Q: What does DD-PBE0 on HSE06 geometries give for an oxygen vacancy next to a substitutional calcium impurity at the gallium site in monoclinic gallium oxide (charge 0, spin 1/2, on the O site with 3 Ga at a mean 1.91 Å and the Ga site with 6 O at a mean 2.00 Å, about C1 symmetry, nucleus: O with 3 Ga at 1.83 to 1.95 Å, 1.83 Å from the atom with the most spin) (remark: this charge is never the stable one)?
A: The isotropic ¹⁷O hyperfine constant A_iso is -49.7 MHz, the axial component of the ¹⁷O hyperfine tensor, (A∥ − A_iso)/2 is -10.9 MHz, the C_Q(¹⁷O) is 6.69 MHz and the atomic spin population (Voronoi partitioning) is 0.066 electrons.